Simulation summary

PET-MAD-S 1.6 (machine-learned potential) run on monoclinic Au₆Cu₂Ga (C2/m, No. 12), neutral Au antisite on the Ga site, 36-atom host supercell, chemical potentials taken from the elemental phases finished: defect formation energy = 0.4 eV
vdW-DF-cx run on LaYCu2O2Te2 (P4mm), neutral Cu-on-Y antisite, 32-atom cell, from the pure elements (remark: doubtful: it includes the strain energy of another functional's geometry) finished: defect formation energy = 6.7 eV
MACE-MPA-0 (machine-learned potential) run on BaThP2O8 (C2/c), neutral Th-on-Ba antisite, 48-atom cell, from the pure elements finished: defect formation energy = 1.9 eV
GGA-PBEsol run on rhombohedral MgIrZn₂O₆ (R3, No. 146), neutral Ir vacancy, 40-atom host supercell, chemical potentials taken from the elemental phases finished: defect formation energy = 7.4 eV
PET-OMAD-S (machine-learned potential) run on Nb4InTe4Se4 (F-43m), neutral Nb-on-Se antisite, 52-atom cell, from the pure elements finished: defect formation energy = 4.2 eV
BLYP run on tetragonal WPd₆Zn (P4/mmm, No. 123), neutral Pd vacancy (next to 8 Pd, 2 W and 2 Zn), 32-atom host supercell, chemical potentials taken from the elemental phases (remark: doubtful: it includes the strain energy of another functional's geometry) finished: defect formation energy = 0.9 eV
r²SCAN run on K2SnTeO6 (R3), neutral O vacancy (site 2 of 2), 30-atom cell, from the pure elements finished: defect formation energy = 3.1 eV
MACE-MPA-0 (machine-learned potential) run on cubic TaRhNi₄ (F4̄3m, No. 216), neutral Rh vacancy, 24-atom host supercell, chemical potentials taken from the elemental phases finished: defect formation energy = 2.3 eV
r²SCAN run on GeSi15 (Pmm2), neutral Si vacancy (site 10 of 11), 32-atom cell, Ge-rich finished: defect formation energy = 3.9 eV
r2SCAN+D3(BJ)-ATM+SOC run on cubic PtBiSb (P2₁3, No. 198), neutral Pt antisite on the Bi site, 24-atom host supercell, chemical potentials taken from the elemental phases (remark: doubtful: it includes the strain energy of another functional's geometry) finished: defect formation energy = 1.5 eV
SevenNet-0 (machine-learned potential) run on Sc6ReO12 (R-3), neutral Sc vacancy, 38-atom cell, from the pure elements finished: defect formation energy = 9.5 eV
r2SCAN+SOC run on Sc3IrGa5 (P31m), neutral Ga vacancy (12-fold site), 27-atom cell, from the pure elements (remark: doubtful: it includes the strain energy of another functional's geometry) finished: defect formation energy = 2.6 eV
PET-OMAD-S (machine-learned potential) run on trigonal Sr₂Mg₆Sn₃ (P31m, No. 157), neutral Sn antisite on the Sr site, 33-atom host supercell, chemical potentials taken from the elemental phases finished: defect formation energy = 2.3 eV
GGA-PBEsol run on orthorhombic CaAgAsO₄ (Cmcm, No. 63), neutral O vacancy (site 2 of 2), 28-atom host supercell, chemical potentials taken from the elemental phases finished: defect formation energy = 2.8 eV
GGA-PBEsol run on orthorhombic HfTi₃C₂N₂ (Pmmm, No. 47), neutral Ti vacancy (next to 2 C and 4 N), 32-atom host supercell, chemical potentials taken from the elemental phases finished: defect formation energy = 5.4 eV
r2SCAN+D3(BJ) run on Y6ZrO12 (R-3), neutral Y vacancy, 38-atom cell, from the pure elements (remark: doubtful: it includes the strain energy of another functional's geometry) finished: defect formation energy = 13.2 eV